Simulation summary

Task: estimate the HSE06 on r²SCAN geometries result for an O atom (bonded to 3 In and 1 Ga; 3.90 Å from the defect) at an O vacancy with one H 2.4 Å away (charge -1; as H on metal; the missing O was bonded to 1 In and 2 Zn; the metals nearest to the vacant site are Zn at 1.5 Å, Zn at 1.6 Å, In at 2.4 Å, Zn at 2.8 Å and Zn at 2.9 Å) in amorphous In-Ga-Zn oxide (In:Ga:Zn = 5:1:6) (remark: such values missed their lab check; a learned potential made the glass; it may ionize in a larger cell; metals trap two of the electrons, and in HSE06 such forms are almost never as stable as charge +1; the sign means little, as η is near 1).
Answer: ¹⁷O quadrupole coupling constant (C_Q) 2.31 MHz

Q: What does hybrid DFT (HSE06) give for the Mg-vacancy pair ($\mathrm{Mg_{Al}}$–$\mathrm{V_{O}}$) in rhombohedral lanthanum aluminum oxide (space group R$\bar{3}$c) (ground-state configuration in each charge state) (remark: rough, as the host's stress is far from linear; it may have changed its form; not checked against measurements)?
A: The formation enthalpy change of the defect in charge state -1 with -2% equibiaxial strain in the (001) plane, Fermi energy at the valence-band edge is 138 meV.

Task: estimate the DFT (r2SCAN) result for an In atom (bonded to 6 O; 3.99 Å from the defect) at interstitial H (charge -1; as H on metal; nearest metals In at 1.9 Å, In at 2.2 Å, Ga at 2.9 Å, Zn at 2.9 Å and In at 3.1 Å) in amorphous In-Ga-Zn-O (In:Ga:Zn = 10:1:1) (remark: not checked against measurements; a learned potential made the glass; usually not the lowest form at this charge; without the cell's charged background, about 0.2 eV higher per unit of positive charge; with the core hole its sign may differ).
Answer: ΔE$_B$(In 1s, initial state) with respect to the pristine-film In average 0.26 eV and In 1s binding energy shift without final-state effects, relative to the same atom in the absence of the defect 0.07 eV

Task: estimate the DFT (r2SCAN) result for a Ga atom (with a share of the trapped electrons; neighbours O at 1.90, 1.94 and 1.95 Å; nearest metal Zn at 2.49 Å; 1.61 Å from the defect) at an O vacancy with one H 3.6 Å away (charge -1; as H on metal; the missing O was bonded to 3 In and 1 Ga; the metals nearest to the vacant site are Zn at 1.5 Å, Ga at 1.6 Å, In at 2.5 Å, Zn at 2.8 Å and Zn at 3.5 Å) in amorphous In-Ga-Zn-O (In:Ga:Zn = 3:1:2) (remark: a learned potential made the glass; it may ionize in a larger cell; metals trap two of the electrons, and in HSE06 such forms are almost never as stable as charge +1).
Answer: defect-induced increase in the s-electron population of the atom's sphere 0.12